{"formula": "low-cristobalite SiO2(101) (single-silanol coverage: 4.9 nm⁻²)", "case": "band of the O-H stretch of hydrogen-bonded OH bonded to Si (one mode per cell) at the reacting site after the step Hf-O-H* + ZrCl4 → Hf-O-ZrCl3* + HCl (earlier: HfCl4 binds at O-H and loses Cl as HCl, then H2O replaces the grafted group's Cl with OH, releasing HCl (three times)), 1.6 nm² cell", "xc": "GGA-PBEsol", "remark": "the product may have lower forms", "mean length of the stretching bonds [Å]": 0.992}
{"formula": "otherwise clean Si(001)-2×1", "case": "band of the Ge-Si stretch of SiH bonded to Ge and two Si (mixed with the motion of the slab's own bonds; one mode per cell) at the reacting site after the step SiH2* → SiH* + H* (bridging neighbouring atoms of two dimers in one row (Si and Ge)), 2.4 nm² cell", "xc": "rev-vdW-DF2", "remark": "the product may have lower forms", "mean length of the stretching bonds [Å]": 2.440}
{"formula": "NH2/NH-terminated β-Si3N4(0001) (6.0 NH2 nm⁻², 6.0 NH nm⁻²)", "case": "band of the antisymmetric Si-N stretch of NH bonded to two Si (one mode per cell) at the reacting site after the step N-H* + SiMe2(NMe2)2 → N-SiMe2(NMe2)* + HNMe2, 1.5 nm² cell", "xc": "rev-vdW-DF2", "remark": "the product may have lower forms", "mean length of the stretching bonds [Å]": 1.731}
{"formula": "hydroxylated m-HfO2(-111) with 2.3 terminal and 2.3 bridging OH groups per nm²", "case": "band of the antisymmetric C-H stretch of CH3 bonded to Si (6 modes per cell) at the reacting site after the step O-H* + SiMe3Cl → O-SiMe3* + HCl, 1.3 nm² cell", "xc": "rev-vdW-DF2", "remark": "the product may have lower forms", "mean length of the stretching bonds [Å]": 1.104}